Computed values

[HSE06 ΔSCF on r2SCAN+rVV10 geometries] amorphous Ta2O5 with 4.7 OH per nm², Ta atom (in C6H19N3OTa; bonded to 3 N and O, and to 2 O of the surface) of the adsorbed product of the step O-Ta(NMe2)4* + H2O → O-Ta(NMe2)3(OH)* + HNMe2 (earlier: Ta(NMe2)5 binds at O-H and loses NMe2 as HNMe2), coverage 0.79 per nm² (remark: not checked against measurements; one small patch, and a learned potential made the glass; the surface is metastable, as it has a lower form; the product may have lower forms; less sure for a transition metal in a compound): core-level shift ΔEB of Ta 4f7/2 referenced to Ta bonded to 5 N in isolated PDMAT molecules = 0.48 eV
[transition-state theory on HSE06-D3(BJ)//r2SCAN+rVV10] F-covered α-cristobalite SiO2(101), 4.9 F per nm², ligand transfer F* + BF2Cl → Cl* + BF3, which hands Cl to a top Si atom (originally bonded to 3 O and 1 F), 1.63 nm² slab cell (remark: r2SCAN+rVV10 missed its lab check on barriers): log10 of the gas-surface reaction rate per open site in s⁻¹ at 1 Torr and 150 °C, gas phase as the initial state = -12.1, log10 of the gas-surface reaction rate per open site in s⁻¹ at 1 Torr and 250 °C, gas phase as the initial state = -9.6, log10 of the gas-surface reaction rate per open site in s⁻¹ at 1 Torr and 350 °C, gas phase as the initial state = -7.9, log10 k (k in s⁻¹) at 150 °C, starting from the adsorbed state = -4.1, log10 k (k in s⁻¹) at 250 °C, starting from the adsorbed state = -1.2, log10 k (k in s⁻¹) at 350 °C, starting from the adsorbed state = 0.8
[GGA-PBEsol] diffusion of the Ni vacancy along the coincidence interface of Si-terminated NiSi2(111) with N-terminated TiN(111), surface cell ratio 7:12, misorientation 10.9°, ε1 = -2.8% and ε2 = -2.8% in TiN (remark: the same calculation in r2SCAN missed its lab check; an idealized interface): migration activation energy Ea,m parallel to [-101] = 2.31 eV, migration activation energy Ea,m parallel to [1-21] = 2.31 eV, minimum migration barrier over directions, relative to the bulk value = 0.17 eV, migration barrier in the easiest direction minus the bulk's, plus the segregation energy = -1.51 eV
[HSE06 hybrid DFT] V_O + 2F near the SiO2/4H-SiC(11-20) interface, 0.6 Å into the a-SiO2 from interface 1 (remark: one site in one model; its rebonding leaves an atom further out short of a bond): net spin moment, q = +1 = 1 Bohr magnetons, Hirshfeld spin population of the most spin-polarized atom, C, charge state +1 = 0.60 Bohr magnetons
[DFT-LDA] polar orthorhombic (Pca21) Hf0.5Zr0.5O2 with La on 6.25% of the cation sites, Y on 6.25% of the cation sites and compensating vacancies on 3.12% of the O sites, stress-free, one quasi-random Hf14Zr14La2Y2O62 cell, single domain, axis 1 the long one and 3 along the polarization as counted from fluorite (remark: not checked against measurements): C11 = 351 GPa, C22 = 377 GPa, C33 = 379 GPa, C23 = 142 GPa, C13 = 137 GPa, C12 = 153 GPa
[HSE06 hybrid DFT] HfO2 (Pca21), Re on Hf's site: minimum Re–O interatomic distance in charge state -5 = 2.04 angstrom, Δr(Re) from the lattice site, q = -5 = 0.96 angstrom
[r2SCAN meta-GGA] zinc-blende Si0.5Ge0.5 (F-43m), F–Sb complex (F_i–Sb_Si), an ordered alloy, charge 0, Cs symmetry, local vibrational mode: the 3rd highest of 5 found about its light atoms, in a phonon gap (remark: its lab check passed, but had no case like this; the defect has a further local mode, which wasn't calculated): harmonic frequency = 274 cm⁻¹, harmonic mode frequency ω (64-site supercell, Brillouin zone sampled at one point) = 275 cm⁻¹, harmonic wavenumber for ²⁸Si → ³⁰Si substitution at a site 1.84 Å from the F atom of the defect = 273 cm⁻¹
[r2SCAN meta-GGA] aluminum nitride, Zn–Ti complex (Zn_Al–Ti_Al), in the q = 0 charge state (remark: such values missed their lab check): N 1s initial-state CLS (binding-energy scale, perfect-crystal reference) of one atom at a distance of 1.2 Å from the defect centre = 0.41 eV, N 1s initial-state CLS (binding-energy scale, perfect-crystal reference) of one atom at a distance of 2.1 Å from the defect centre = 0.45 eV, initial-state EB(defective) − EB(pristine) for N 1s, averaged over 2 atoms 2.5 Å from the defect center = -0.43 eV, initial-state EB(defective) − EB(pristine) for N 1s, averaged over 2 atoms 3.1 Å from the defect center = 0.56 eV, N 1s initial-state CLS (binding-energy scale, perfect-crystal reference) of one atom at a distance of 3.4 Å from the defect centre = -0.38 eV, N 1s initial-state CLS (binding-energy scale, perfect-crystal reference) of one atom at a distance of 4.4 Å from the defect centre = 0.29 eV
[harmonic transition-state theory on RPBE//rev-vdW-DF2] the reaction N2* → 2 N* on Al/Ru-terminated RuAl(110): base-10 logarithm of the forward reaction rate constant in s⁻¹ at 200 °C = -12.0, base-10 logarithm of the forward reaction rate constant in s⁻¹ at 300 °C = -7.8, base-10 logarithm of the forward reaction rate constant in s⁻¹ at 400 °C = -4.9, log10 of the backward rate constant in site⁻¹ s⁻¹ at 300 °C and unit coverages = -10.2, log10 of the probability of reaction per surface impingement from the gas at 300 °C = -18.9
[r2SCAN meta-GGA] silicon carbide (F-43m), aluminum interstitial at the C-core Lomer edge dislocation, Burgers vector 1/2⟨110⟩, line along ⟨110⟩, glide plane (001), core structure: 5/7 ring, one defect per 12.3 Å of line (remark: the crystal between the cell's cores is strongly sheared): dNN(Al) at the dislocation core, q = +3 = 2.11 angstrom, Löwdin atomic charge of Al at the dislocation core (defect charge state +3) = 1.06 e, distance of the lowest-energy site from the dislocation core centre, charge state +3 = 0.8 angstrom, Voronoi excess volume, before segregation, of its most favourable core site at charge +3 = 1.1 %
[B3LYP-D4/C-PCM] TS2 for Si–N bond cleavage of Si(NH2)(OH)2–NHSiH3 by HF2⁻/NH4⁺ in water, a cluster model of Si₃N₄, 3 further explicit waters, etchant at 1 mol/L, its parts already together, associative path; at this point: H transfer: interatomic distance r(Si-N) for the bond to the departing group = 1.893 angstrom, absolute value of the imaginary frequency = 979 cm⁻¹
[PBEsol + defect scattering theory] zirconium trialuminide (Pm-3m), vacancy–O complex (V_Al–O_i) (remark: not checked against measurements; probably only metastable against splitting into two defects): residual resistivity per atomic percent in the dilute limit = 14.7 μΩ cm per at.%